monoclinic HfO$_2$, interstitial Ru atom, charge -1, spin 1/2, about C1 symmetry, nucleus: Hf with 7 O at 2.04 to 2.24 Å, 4.48 Å from the atom with the most spin by r2SCAN on HSE06 geometries (remark: this charge is never the stable one) -> spin-up minus spin-down electron count in the atom's Voronoi cell 0.015 electrons
diamond cubic Si, Mn at a substitutional site, charge 0, spin 3/2, about C3v symmetry, nucleus: Si with 4 Si at 2.36 to 2.37 Å, 5.94 Å from the atom with the most spin, mean of 6 alike by HSE06 (remark: may be spin-contaminated) -> spin-up minus spin-down electron count in the atom's Voronoi cell -0.024 electrons, PAW-sphere s spin population of the atom -0.001 electrons, p contribution to the site's PAW-sphere spin magnetisation -0.010 electrons, integrated d spin density inside the atomic PAW sphere -0.001 electrons
α-quartz SiO$_2$ (P3$_2$21, trigonal), Sn substitutional on Si paired with the O vacancy, charge +1, spin 1/2, about C1 symmetry, nucleus: Si with 4 O at 1.58 to 1.81 Å, part of the defect, 4.13 Å from the atom with the most spin by r2SCAN on HSE06 geometries (remark: this charge is never the stable one) -> spin-up minus spin-down electron count in the atom's Voronoi cell 0.001 electrons
4H-SiC, B substitutional on Si paired with an O substitutional on C, 4H polytype, charge 0, spin 1/2, on the hexagonal site of C and the quasi-cubic site of Si, about Cs symmetry, nucleus: C with 4 Si at 1.88 to 1.90 Å, 4.4 Å from the atom with the most spin, mean of 2 alike by r2SCAN on HSE06 geometries -> spin-up minus spin-down electron count in the atom's Voronoi cell 0.012 electrons
monoclinic ZrO2 (P21/c), N on O's site next to interstitial H, charge -1, spin 1/2, on the O site with 3 Zr at a mean 2.09 Å, about C1 symmetry, nucleus: Zr with 7 O at 2.03 to 2.30 Å, 3.97 Å from the atom with the most spin by r2SCAN on HSE06 geometries (remark: this charge is never the stable one) -> spin-up minus spin-down electron count in the atom's Voronoi cell 0.032 electrons
sinoite (Si$_2$N$_2$O), N-on-O antisite defect paired with the O vacancy, charge +2, spin 1/2, about Cs symmetry, nucleus: Si with 1 O at 1.61 Å and 3 N at 1.70 to 1.75 Å, 4.18 Å from the atom with the most spin, mean of 2 alike by HSE06 -> spin-up minus spin-down electron count in the atom's Voronoi cell 0.003 electrons, p contribution to the site's PAW-sphere spin magnetisation 0.001 electrons, integrated d spin density inside the atomic PAW sphere 0.001 electrons
β-Si$_3$N$_4$ (P6$_3$/m, hexagonal), Pt substitutional on Si, charge -1, spin 1/2, about C1 symmetry, nucleus: Pt with 4 N at 1.97 to 2.12 Å, part of the defect and with the most spin by DD-PBE0 on HSE06 geometries -> spin-up minus spin-down electron count in the atom's Voronoi cell 0.545 electrons